Simulation summary

compound	system	functional	remark	result
amorphous indium zinc oxide with an atomic In:Zn ratio of 1:3	interstitial H (charge 0; as H on metal; nearest metals Zn at 1.7 Å, Zn at 2.0 Å, Zn at 2.0 Å, Zn at 2.7 Å and Zn at 3.1 Å)	HSE06 on r2SCAN geometries	not checked against measurements; a learned potential made the glass; the structure isn't a minimum in HSE06; this form is never the stable one in HSE06	standard deviation of the whole ESR pattern from In, Ga and H hyperfine splittings 14.9 mT; standard deviation of the whole ESR pattern from In, Ga and H hyperfine splittings (without the nucleus that adds most) 1.3 mT; participation ratio of the spin (as a share of a cell of about 150 atoms) 0.043
amorphous InGaZnO4 of low density (4.75 g/cm³)	O vacancy (charge +1; the missing O was bonded to 3 In; nearest metals In at 2.2 Å, In at 2.3 Å, In at 3.0 Å, Zn at 3.2 Å and In at 3.7 Å)	r²SCAN	not checked against measurements; a learned potential made the glass; this form is never the stable one in HSE06	standard deviation of the whole ESR pattern from In, Ga and H hyperfine splittings 259.7 mT; standard deviation of the whole ESR pattern from In, Ga and H hyperfine splittings (without the nucleus that adds most) 161.4 mT; participation ratio of the spin (as a share of a cell of about 170 atoms) 0.077